[r²SCAN+rVV10] Ba₂ScGaS₅ in No. 36: one-dimensional rms displacement of Ba atoms at 0 K = 0.039 Å, one-dimensional rms displacement of Sc atoms at 0 K = 0.047 Å, one-dimensional rms displacement of Ga atoms at 0 K = 0.044 Å, one-dimensional rms displacement of S atoms at 0 K = 0.053 Å
[DFT-r2SCAN] BaAg₂VSeS₃ in No. 1: one-dimensional rms displacement of Ag atoms at 0 K = 0.056 Å, one-dimensional rms displacement of Ba atoms at 0 K = 0.044 Å, one-dimensional rms displacement of V atoms at 0 K = 0.047 Å, one-dimensional rms displacement of Se atoms at 0 K = 0.048 Å, one-dimensional rms displacement of S atoms at 0 K = 0.059 Å
[DFT-r2SCAN] CrO(SeO₄) in No. 2: one-dimensional rms displacement of Cr atoms at 0 K = 0.038 Å, one-dimensional rms displacement of Se atoms at 0 K = 0.034 Å, one-dimensional rms displacement of O atoms at 0 K = 0.060 Å
[r²SCAN+rVV10] Ga₃AsTeSe₂ in No. 8: one-dimensional rms displacement of Ga atoms at 0 K = 0.045 Å, one-dimensional rms displacement of As atoms at 0 K = 0.041 Å, one-dimensional rms displacement of Te atoms at 0 K = 0.039 Å, one-dimensional rms displacement of Se atoms at 0 K = 0.046 Å
[DFT-r2SCAN] CdGeAsP in No. 24: one-dimensional rms displacement of Cd atoms at 0 K = 0.045 Å, one-dimensional rms displacement of Ge atoms at 0 K = 0.041 Å, one-dimensional rms displacement of As atoms at 0 K = 0.042 Å, one-dimensional rms displacement of P atoms at 0 K = 0.050 Å
[r²SCAN+rVV10] Mg3HgSe4 in Pmn21: one-dimensional rms displacement of Mg atoms at 0 K = 0.062 Å, one-dimensional rms displacement of Hg atoms at 0 K = 0.046 Å, one-dimensional rms displacement of Se atoms at 0 K = 0.047 Å
[DFT-r2SCAN] BaMnPtO₆ in No. 149: one-dimensional rms displacement of Ba atoms at 0 K = 0.039 Å, one-dimensional rms displacement of Mn atoms at 0 K = 0.038 Å, one-dimensional rms displacement of Pt atoms at 0 K = 0.028 Å, one-dimensional rms displacement of O atoms at 0 K = 0.057 Å
[DFT-r2SCAN] Cu₂SnS₂ in No. 6: one-dimensional rms displacement of Cu atoms at 0 K = 0.063 Å, one-dimensional rms displacement of Sn atoms at 0 K = 0.047 Å, one-dimensional rms displacement of S atoms at 0 K = 0.058 Å
[DFT-r2SCAN] PbAlIO₆ in No. 149: one-dimensional rms displacement of Pb atoms at 0 K = 0.036 Å, one-dimensional rms displacement of Al atoms at 0 K = 0.045 Å, one-dimensional rms displacement of I atoms at 0 K = 0.029 Å, one-dimensional rms displacement of O atoms at 0 K = 0.055 Å
[DFT-r2SCAN] CaBiO₃ in No. 146: one-dimensional rms displacement of O atoms at 0 K = 0.060 Å
[r²SCAN+rVV10] InGa₂As₃ in No. 9: one-dimensional rms displacement of In atoms at 0 K = 0.040 Å, one-dimensional rms displacement of Ga atoms at 0 K = 0.043 Å, one-dimensional rms displacement of As atoms at 0 K = 0.041 Å
[r²SCAN+rVV10] HgBeTe₂ in No. 8: one-dimensional rms displacement of Hg atoms at 0 K = 0.044 Å, one-dimensional rms displacement of Be atoms at 0 K = 0.073 Å, one-dimensional rms displacement of Te atoms at 0 K = 0.040 Å
[r²SCAN+U] CoFeTa₄O₁₂ in No. 65: one-dimensional rms displacement of Co atoms at 0 K = 0.041 Å, one-dimensional rms displacement of Fe atoms at 0 K = 0.042 Å, one-dimensional rms displacement of Ta atoms at 0 K = 0.029 Å, one-dimensional rms displacement of O atoms at 0 K = 0.054 Å
[r²SCAN+U] MnTi2GeO6 in R3: one-dimensional rms displacement of Mn atoms at 0 K = 0.049 Å, one-dimensional rms displacement of Ti atoms at 0 K = 0.042 Å, one-dimensional rms displacement of Ge atoms at 0 K = 0.041 Å, one-dimensional rms displacement of O atoms at 0 K = 0.059 Å
[r²SCAN+U] Mn3FeO8 in P63mc: one-dimensional rms displacement of Mn atoms at 0 K = 0.035 Å, one-dimensional rms displacement of Fe atoms at 0 K = 0.037 Å, one-dimensional rms displacement of O atoms at 0 K = 0.051 Å
[DFT-r2SCAN] Cu₂HgGeSe₂S₂ in No. 42: one-dimensional rms displacement of Cu atoms at 0 K = 0.055 Å, one-dimensional rms displacement of Hg atoms at 0 K = 0.045 Å, one-dimensional rms displacement of Ge atoms at 0 K = 0.041 Å, one-dimensional rms displacement of Se atoms at 0 K = 0.043 Å, one-dimensional rms displacement of S atoms at 0 K = 0.051 Å
[r²SCAN+rVV10] CuPt-ordered InGaAs2 in R3m: one-dimensional rms displacement of In atoms at 0 K = 0.042 Å, one-dimensional rms displacement of Ga atoms at 0 K = 0.045 Å, one-dimensional rms displacement of As atoms at 0 K = 0.042 Å
[r²SCAN+rVV10] AgInSeS in Cc: one-dimensional rms displacement of Ag atoms at 0 K = 0.058 Å, one-dimensional rms displacement of In atoms at 0 K = 0.044 Å, one-dimensional rms displacement of Se atoms at 0 K = 0.047 Å, one-dimensional rms displacement of S atoms at 0 K = 0.055 Å
[DFT-r2SCAN] Be₂Sn₂As₃P in No. 5: one-dimensional rms displacement of Be atoms at 0 K = 0.068 Å, one-dimensional rms displacement of Sn atoms at 0 K = 0.037 Å, one-dimensional rms displacement of As atoms at 0 K = 0.040 Å, one-dimensional rms displacement of P atoms at 0 K = 0.048 Å
[r²SCAN+U] TbCrO₄ in No. 98: one-dimensional rms displacement of Tb atoms at 0 K = 0.031 Å, one-dimensional rms displacement of Cr atoms at 0 K = 0.037 Å, one-dimensional rms displacement of O atoms at 0 K = 0.061 Å
[DFT-r2SCAN] Cu₃TeS₃Cl in No. 160: one-dimensional rms displacement of Cu atoms at 0 K = 0.058 Å, one-dimensional rms displacement of Te atoms at 0 K = 0.042 Å, one-dimensional rms displacement of S atoms at 0 K = 0.053 Å, one-dimensional rms displacement of Cl atoms at 0 K = 0.058 Å
[r²SCAN+U+rVV10] InSnVF₆ in No. 1: one-dimensional rms displacement of In atoms at 0 K = 0.051 Å, one-dimensional rms displacement of Sn atoms at 0 K = 0.045 Å, one-dimensional rms displacement of V atoms at 0 K = 0.046 Å, one-dimensional rms displacement of F atoms at 0 K = 0.072 Å
[DFT-r2SCAN] Ca₂MnGaS₅ in No. 36: one-dimensional rms displacement of Ca atoms at 0 K = 0.055 Å, one-dimensional rms displacement of Mn atoms at 0 K = 0.047 Å, one-dimensional rms displacement of Ga atoms at 0 K = 0.044 Å, one-dimensional rms displacement of S atoms at 0 K = 0.053 Å
[r²SCAN+rVV10] Ag₂CdSiTe₃S in No. 8: one-dimensional rms displacement of Ag atoms at 0 K = 0.056 Å, one-dimensional rms displacement of Cd atoms at 0 K = 0.050 Å, one-dimensional rms displacement of Si atoms at 0 K = 0.051 Å, one-dimensional rms displacement of Te atoms at 0 K = 0.043 Å, one-dimensional rms displacement of S atoms at 0 K = 0.055 Å